{"formula": "tetragonal Sr2RuPdN", "sg": "P4/mmm, tetragonal", "xc": "DFT (r2SCAN)", "reflectance (450 nm) [%]": 48, "reflectance (550 nm) [%]": 48, "reflectance (633 nm) [%]": 52, "reflectance (650 nm) [%]": 53}
{"formula": "tetragonal BaMg2PdAl", "sg": "P4/mmm, tetragonal", "xc": "DFT (r2SCAN)", "reflectance (450 nm) [%]": 55, "reflectance (550 nm) [%]": 50, "reflectance (633 nm) [%]": 46, "reflectance (650 nm) [%]": 45}
{"formula": "tetragonal La2AsS", "sg": "P4/mmm, tetragonal", "xc": "r²SCAN+rVV10", "reflectance (450 nm) [%]": 26, "reflectance (550 nm) [%]": 24, "reflectance (633 nm) [%]": 20, "reflectance (650 nm) [%]": 19}
{"formula": "orthorhombic Zr2Ir2Al", "sg": "Immm, orthorhombic", "xc": "DFT (r2SCAN)", "reflectance (450 nm) [%]": 42, "reflectance (550 nm) [%]": 40, "reflectance (633 nm) [%]": 47, "reflectance (650 nm) [%]": 50}
{"formula": "tetragonal La2Ni4AuAs3", "sg": "P-4m2, tetragonal", "xc": "DFT (r2SCAN)", "reflectance (450 nm) [%]": 43, "reflectance (550 nm) [%]": 46, "reflectance (633 nm) [%]": 47, "reflectance (650 nm) [%]": 47}
{"formula": "tetragonal La2PtO4", "sg": "I4/mmm, tetragonal", "xc": "DFT (r2SCAN)", "reflectance (450 nm) [%]": 18, "reflectance (550 nm) [%]": 17, "reflectance (633 nm) [%]": 17, "reflectance (650 nm) [%]": 17}
{"formula": "cubic VMo2Cr", "sg": "Fm-3m, cubic", "xc": "DFT (r2SCAN)", "reflectance (450 nm) [%]": 59, "reflectance (550 nm) [%]": 63, "reflectance (633 nm) [%]": 60, "reflectance (650 nm) [%]": 60}
{"formula": "orthorhombic TmMnGe", "sg": "Pnma, orthorhombic", "xc": "DFT (r2SCAN)", "reflectance (450 nm) [%]": 43, "reflectance (550 nm) [%]": 45, "reflectance (633 nm) [%]": 48, "reflectance (650 nm) [%]": 48}